Computed values

r2SCAN+rVV10 gives zinc-blende BeS (F-43m) a magnetization M of 0.00 μB per atom.
DFT-r2SCAN gives the cesium palladium bismuth arsenide Cs2PdBiAs (Ama2) a cell volume per atom of 38.3 Å3/atom.
r2SCAN+U predicts that the sodium calcium chromium oxide NaCaCr2O6 (Pc) has a ΔHf of -2.23 eV/atom.
DFT-r2SCAN gives Cs13Bi3F4 (Im-3m) a shear elastic modulus of 7 GPa and a Young's modulus of 17 GPa.
DFT-r2SCAN predicts that the iron nickel phosphide FeNiP2 (Pmc21) has a computed band-gap energy of 0.00 eV.
r2SCAN+rVV10 gives the lithium magnesium iodide Li2MgI4 (I-42m) a cell volume per atom of 35.5 Å3/atom.
r2SCAN+U predicts that the nickel palladium chloride Ni3Pd2Cl10 (C2/m) has a ΔHf of -0.85 eV/atom.
r2SCAN+U predicts that the cesium iron titanium oxide CsFeTiO4 (P321) has a ΔHf of -2.43 eV/atom.